Computed values

Within r2SCAN, the recoil ejection of SiO from the surface of β-Si₃N₄(101̄0) (bare, then 2 N exchanged for 3 O, 3.0/nm²) (outward-normal kick to the whole SiO group incl. shared ligands, 2 Si-N, 1 Si-O and 1 O-Si bonds to the surface, Si 0.88 Å below the highest atom, 1.32 nm² cell, 0 K) is found to have an average Bader charge on the bonded N neighbours prior to recoil of -2.27 e, an average Bader charge on the bonded O neighbours prior to recoil of -1.58 e and an average Bader charge on the bonded Si neighbours prior to recoil of 3.16 e.

Within r2SCAN, the recoil ejection of TiO from the surface of pristine TiN(100) after an uptake of 8.4 O atoms nm⁻² (outward-normal kick to the whole TiO group incl. shared ligands, 1 Ti-N, 3 Ti-O and 1 O-Ti bonds to the surface, Ti 0.25 Å below the highest atom, 0.71 nm² cell, 0 K) is found to have an average Bader charge on the bonded N neighbours prior to recoil of -1.44 e, an average Bader charge on the bonded O neighbours prior to recoil of -1.05 e and an average Bader charge on the bonded Ti neighbours prior to recoil of 2.08 e.